{"compound": "clean (010)-oriented NiSi surface (Pnma convention, b shorter than a and c)", "system": "surface Ni atom (bonded to 5 Si, and to Ta of the adsorbate; 0.2 Å below the adsorbate-free surface's top heavy atom) beside reacted TaCl5 (split into Cl3Ta (on Ni and Si) and 2 × Cl (on Si)), adsorbed at an areal density of 0.89/nm²", "method": "r2SCAN ΔSCF on r2SCAN+rVV10 geometries", "remark": "its lab check passed, but had no case like this; the thin slab distorts; the surface is metastable, as it has a lower form; other products may be lower", "Ni 2p3/2 BE shift from the substrate signal [eV]": -0.13, "ΔBE_initial(Ni 2p3/2) vs. substrate peak [eV]": -0.15, "relaxation contribution to the Ni 2p3/2 chemical shift with respect to the substrate peak [eV]": 0.02}